First-principles data

compound & space group & case & functional & remark & result \\
\hline
Hf1 Pd1 Ti1 & Pnma & - & PBEsol & - & calculated bandgap energy 0.00 eV \\
Au2 La1 Y3 & P4/mmm & - & SOGGA & - & V/N 25.6 Å³ per atom \\
As1 Sb2 Sn3 & I4/mmm & neutral antimony monovacancy, 30-atom cell & LDA & - & N(E) within ~0.4 eV of E$_F$ 0.481 states/eV per atom \\
Na2AgPO4 & I-42m & neutral Na-on-Ag antisite, 32-atom cell & mBEEF & - & calculated maximum gap around the Fermi energy 2.422 eV; calculated energy of the lowest unoccupied state relative to the highest occupied state 2.422 eV \\
As1 P2 Se1 Y4 & P2/m & sulfur on the selenium site, 1 in 4 & r²SCAN+SOC & - & N(E) within ~0.4 eV of E$_F$ 0.222 states/eV per atom \\
BiNbO4 & I41/a & (101) surface, 9.6 Å film & vdW-DF3-opt2 & - & ionization potential (IP) 6.23 eV \\
NaAlSe2 & I-42d & - & PBEsol+D3 & - & m$_e$* 0.22 m_e \\
Al5 As1 P2 Sb2 & Cm & neutral phosphorus-on-aluminum antisite (next to 1 P and 3 Sb), 30-atom cell & HSE06 & - & calculated maximum gap around the Fermi energy 0.538 eV; calculated energy of the lowest unoccupied state relative to the highest occupied state 0.538 eV; total spin moment per cell 0.000 Bohr magnetons; maximum local spin moment 0.000 Bohr magnetons \\
(100) Ge2 Zn2 Zr1 surface & Cmcm & 7.6 Å film & r2SCAN & - & work function 4.58 eV \\
Sc5InN6 & Pmmm & neutral Sc vacancy (site 3 of 3), 24-atom cell & HSE06 & - & calculated maximum gap around the Fermi energy 2.091 eV; calculated energy of the lowest unoccupied state relative to the highest occupied state 0.000 eV \\
As1 Sb1 Sr3 & Pmmn & - & LDA & - & m$_e$* 0.13 m_e \\
Y2Zn4GaAl3 & P-4m2 & neutral Y interstitial, 30-atom cell, from the pure elements & HSE06 & doubtful: it includes the strain energy of another functional's geometry & defect formation enthalpy ΔH$_f$ 4.09 eV \\
Ag1 Ba2 & - & (100)-cut slab, about 12 Å thick & r2SCAN & - & N(E) within ~0.2 eV of E$_F$ 0.901 states/eV per atom \\
Rh4 Y3 Zr1 & P4/mmm & hafnium on the yttrium site (14-fold site), 1 in 12 & HSE06 & - & N(E) within ~0.4 eV of E$_F$ 0.459 states/eV per atom \\
As2 Mn1 Sc3 Zr3 & P31m & neutral manganese-on-scandium antisite, 27-atom cell & HSE06 & - & N(E) within ~0.4 eV of E$_F$ 0.600 states/eV per atom; near-E$_F$ spin polarization 23.38 %; total spin moment per cell 8.434 Bohr magnetons; maximum local spin moment 4.289 Bohr magnetons \\
C1 Sb3 Zr5 & P6$_3$/mcm & sodium on the zirconium site (17-fold site), 1 in 20 & r2SCAN & - & N(E) within ~0.4 eV of E$_F$ 0.461 states/eV per atom \\